At the DFT-HSE06 level, orthorhombic YAl₂N₃ (yttrium aluminum nitride) in No. 44 shows a calculated smallest direct gap of 2.953 eV.
According to DFT-PBEsol, monoclinic Ba₂TaNbO₇ (barium tantalum niobium oxide) in No. 8 has an electron effective mass of 0.55 electron masses.
According to PBEsol0, rhombohedral Pb₃SnO₆ (lead tin oxide) in No. 148 (3 GPa) (remark: without LO-TO splitting) has a highest zone-center phonon of 746 cm⁻¹.
According to DFT-PBEsol, tetragonal Zr-Au-Ag compound Zr₂AuAg in No. 123 has a volume of 19 Å³ per atom.
At the r2SCAN+rVV10 level, Zn3MoN4 in Pmn21 shows a calculated band gap of 2.5 eV.
According to DFT-HSE06, cubic Mo-Ru-Ag compound Mo₆RuAg in No. 200 has a calculated band gap of 0.0 eV.
At the LC-ωPBE level, cubic Eu₂FeH₆ (europium iron hydride) in No. 225 (biaxially strained by +1% in the (001) plane, cell otherwise fixed) shows a largest spin moment on one atom of 6.863 μB, an energy relative to the unstrained cell of 0.991 meV/atom and a mean in-plane stress, positive in tension of 1.469 GPa.
According to mBEEF, tetragonal MoFe₂ScN (molybdenum iron scandium nitride) in No. 123 (using the MoFe₂GaN cell parameters) has a density of states within about 0.2 eV of the Fermi level of 0.479 states/eV per atom, a spin polarisation near the Fermi level of -69.88 % and a largest spin moment on one atom of 2.141 μB.
According to DFT-HSE06, Ta2Si in I4/mcm (+3% biaxial strain in the (001) plane) (remark: without LO-TO splitting) has a highest zone-center phonon of 465 cm⁻¹.
At the PET-OMat-S (machine-learned potential) level, orthorhombic CuLi₄AsBrCl in No. 44 shows a lowest optical phonon at the zone centre (negative if imaginary) of -103.3 cm⁻¹.
According to N12, cubic Y-Ti-Al compound YTiAl₄ in No. 216 has a lowest optical phonon at the zone centre (negative if imaginary) of 181.3 cm⁻¹.
According to SG4, orthorhombic Cd-Cu compound Cd₅Cu in No. 47 has a density of states within about 0.2 eV of the Fermi level of 0.286 states/eV per atom.